We ran r2SCAN with a full core hole on an O atom (neighbours Ga at 1.85 Å (which has 4 O), Zn at 1.95 Å (4 O), In at 2.16 Å (5 O)) in amorphous mixed oxide of indium, gallium and zinc in the atomic proportions 3:2:1 (defect-free, quenched sample 1, 1 eV broadening, energy scale calibrated to ZnO's measured peak) (remark: not checked against measurements; a learned potential made the glass) and found that its maximum cross-section σ_max of the 1st of 4 O K-edge absorption peaks is 0.87 Mb, its O K-edge XAS peak cross-section (peak 2 of 4) is 0.73 Mb, its O K-edge absorption cross section at the 3rd of 4 peaks is 0.62 Mb and its maximum cross-section of the 4th of 4 peaks in the O K-edge absorption spectrum is 0.42 Mb.
When an O atom (neighbours Ga at 1.88 Å (which has 4 O), Ga at 1.94 Å (4 O), In at 2.23 Å (6 O), In at 2.31 Å (6 O)) in amorphous oxide of In and Ga in the atomic ratio 1:2 (defect-free, quenched sample 3, 1 eV broadening, energy scale calibrated to ZnO's measured peak) is calculated with r2SCAN with a full core hole (remark: not checked against measurements; a learned potential made the glass), the maximum cross-section σ_max of the 1st of 2 O K-edge absorption peaks is 1.47 Mb and the O K-edge XAS peak cross-section (peak 2 of 2) is 1.02 Mb.
We ran r2SCAN with half a core hole on an O atom (neighbours Ga at 1.90 Å (which has 4 O), In at 2.11 Å (5 O), In at 2.22 Å (6 O), Ga at 2.34 Å (6 O)) in amorphous oxide of In and Ga in the atomic ratio 1:1 (defect-free, quenched sample 6, 1 eV broadening, energy scale calibrated to ZnO's measured peak) (remark: not checked against measurements; a learned potential made the glass) and found that its maximum cross-section σ_max of the 1st of 4 O K-edge absorption peaks is 1.04 Mb, its O K-edge XAS peak cross-section (peak 2 of 4) is 0.90 Mb, its O K-edge absorption cross section at the 3rd of 4 peaks is 0.96 Mb and its maximum cross-section of the 4th of 4 peaks in the O K-edge absorption spectrum is 0.50 Mb.
When an O atom (neighbours Zn at 1.91 Å (which has 4 O), In at 2.09 Å (6 O), In at 2.10 Å (6 O)) in amorphous In-Zn oxide (In:Zn = 1:2) (defect-free, quenched sample 5, 1 eV broadening, energy scale calibrated to ZnO's measured peak) is calculated with LAK with a full core hole on r2SCAN geometries (remark: not checked against measurements; a learned potential made the glass), the maximum cross-section σ_max of the 1st of 2 O K-edge absorption peaks is 0.88 Mb and the O K-edge XAS peak cross-section (peak 2 of 2) is 0.84 Mb.
We ran LAK with a full core hole on r2SCAN geometries on an O atom (neighbours Ga at 1.90 Å (which has 4 O), Zn at 2.01 Å (4 O), In at 2.17 Å (5 O), In at 2.28 Å (6 O)) in amorphous In-Ga-Zn oxide (In:Ga:Zn = 3:1:1) (defect-free, quenched sample 6, 1 eV broadening, energy scale calibrated to ZnO's measured peak) (remark: not checked against measurements; a learned potential made the glass) and found that its maximum cross-section σ_max of the 1st of 2 O K-edge absorption peaks is 1.47 Mb and its O K-edge XAS peak cross-section (peak 2 of 2) is 0.66 Mb.
When an O atom (of a hydroxyl; neighbours In at 2.19 Å (which has 6 O), In at 2.20 Å (6 O), In at 2.32 Å (5 O); H at 1.005 Å; 1.01 Å from the defect) at interstitial H (charge +1; as a hydroxyl; nearest metals Ga at 2.6 Å, Zn at 2.6 Å, In at 2.7 Å, In at 2.7 Å and In at 2.7 Å) in amorphous mixed oxide of indium, gallium and zinc in the atomic proportions 2:3:1 (1 eV broadening, energy scale calibrated to ZnO's measured peak) is calculated with r2SCAN with a full core hole (remark: not checked against measurements; a learned potential made the glass; the structure isn't a minimum in HSE06; includes a lasting rearrangement of the glass), the maximum cross-section σ_max of the 1st of 3 O K-edge absorption peaks is 0.67 Mb, the O K-edge XAS peak cross-section (peak 2 of 3) is 1.45 Mb and the O K-edge absorption cross section at the 3rd of 3 peaks is 0.37 Mb.
When an O atom (neighbours In at 2.09 Å (which has 6 O), In at 2.11 Å (6 O), In at 2.19 Å (5 O); 3.45 Å from the defect) at an O vacancy (charge 0; the missing O was bonded to 4 In; nearest metals In at 2.1 Å, In at 2.2 Å, In at 2.6 Å, In at 2.7 Å and Zn at 3.3 Å) in amorphous oxide of In and Zn in the atomic ratio 5:1 (1 eV broadening, energy scale calibrated to ZnO's measured peak) is calculated with LAK with a full core hole on r2SCAN geometries (remark: not checked against measurements; a learned potential made the glass; the structure isn't a minimum in HSE06), the maximum cross-section σ_max of the 1st of 2 O K-edge absorption peaks is 0.79 Mb and the O K-edge XAS peak cross-section (peak 2 of 2) is 0.71 Mb.
We ran LAK with a full core hole on r2SCAN geometries on an O atom (neighbours Ga at 1.84 Å (which has 4 O), Zn at 2.01 Å (4 O), Zn at 2.07 Å (4 O), In at 2.21 Å (6 O)) in amorphous In-Ga-Zn oxide (In:Ga:Zn = 2:1:2) (defect-free, quenched sample 6, 1 eV broadening, energy scale calibrated to ZnO's measured peak) (remark: not checked against measurements; a learned potential made the glass) and found that its maximum cross-section σ_max of the 1st of 3 O K-edge absorption peaks is 1.37 Mb, its O K-edge XAS peak cross-section (peak 2 of 3) is 0.94 Mb and its O K-edge absorption cross section at the 3rd of 3 peaks is 0.34 Mb.
We ran r2SCAN with half a core hole on an O atom (of a hydroxyl; neighbours Ga at 1.87 Å (which has 4 O), Ga at 2.06 Å (5 O); H at 0.972 Å; 0.97 Å from the defect) at interstitial H (charge +1; as a hydroxyl; nearest metals Ga at 2.4 Å, Ga at 2.5 Å, Ga at 2.6 Å, Ga at 2.8 Å and Ga at 3.1 Å) in amorphous oxide of In and Ga in the atomic ratio 1:5 (1 eV broadening, energy scale calibrated to ZnO's measured peak) (remark: not checked against measurements; a learned potential made the glass; includes a lasting rearrangement of the glass) and found that its O K-edge XANES peak cross-section (only peak) is 1.36 Mb.
When an O atom (neighbours Zn at 1.86 Å (which has 4 O), In at 2.08 Å (6 O), In at 2.14 Å (4 O); 2.7 Å from the defect) at an O vacancy (charge 0; the missing O was bonded to 2 In, 1 Ga and 1 Zn; nearest metals In at 1.4 Å, Ga at 1.7 Å, In at 2.5 Å, Zn at 2.6 Å and In at 3.5 Å) in amorphous mixed oxide of indium, gallium and zinc in the atomic proportions 10:1:1 (1 eV broadening, energy scale calibrated to ZnO's measured peak) is calculated with LAK with a full core hole on r2SCAN geometries (remark: not checked against measurements; a learned potential made the glass), the maximum cross-section σ_max of the 1st of 2 O K-edge absorption peaks is 0.91 Mb and the O K-edge XAS peak cross-section (peak 2 of 2) is 0.83 Mb.
We ran LAK with a full core hole on r2SCAN geometries on an O atom (neighbours Ga at 1.87 Å (which has 4 O), Ga at 1.88 Å (5 O), Ga at 1.89 Å (4 O); 2.45 Å from the defect) at an O vacancy (charge 0; the missing O was bonded to 2 Ga and 1 Zn; nearest metals Ga at 1.3 Å, Zn at 1.8 Å, Ga at 2.4 Å, Ga at 2.9 Å and Zn at 3.5 Å) in amorphous oxide of Ga and Zn in the atomic ratio 5:1 (1 eV broadening, energy scale calibrated to ZnO's measured peak) (remark: not checked against measurements; a learned potential made the glass) and found that its maximum cross-section σ_max of the 1st of 2 O K-edge absorption peaks is 1.35 Mb and its O K-edge XAS peak cross-section (peak 2 of 2) is 0.76 Mb.
When an O atom (neighbours Ga at 1.93 Å (which has 3 O), Ga at 1.97 Å (4 O), Zn at 2.10 Å (5 O), In at 2.27 Å (5 O); 2.87 Å from the defect) at an O vacancy (charge 0; the missing O was bonded to 2 Ga and 1 Zn; nearest metals Ga at 1.5 Å, Ga at 1.5 Å, Zn at 2.0 Å, Ga at 2.9 Å and Zn at 3.5 Å) in amorphous mixed oxide of indium, gallium and zinc in the atomic proportions 1:3:2 (1 eV broadening, energy scale calibrated to ZnO's measured peak) is calculated with r2SCAN with half a core hole (remark: not checked against measurements; a learned potential made the glass), the maximum cross-section σ_max of the 1st of 3 O K-edge absorption peaks is 0.90 Mb, the O K-edge XAS peak cross-section (peak 2 of 3) is 1.24 Mb and the O K-edge absorption cross section at the 3rd of 3 peaks is 1.21 Mb.